the surface reaction *HCl → *Cl + *H on the Mo(110) surface already carrying 8.9 chlorine atoms per nm² (1.12 nm² surface supercell) was studied in rev-vdW-DF2 (remark: the barrier may be too high, as the path starts above the reactants' lowest state; the layer rearranges into a higher form than its reference, and a lower one may exist), where its Cl-H bond length in the transition state (breaking bond) equals 1.72 Å, its absolute value of the transition-state imaginary frequency, frozen slab equals 770 cm^-1, its net Bader charge on the adsorbate in the activated complex equals -0.59 e and its ZPE correction to the forward barrier equals -0.11 eV.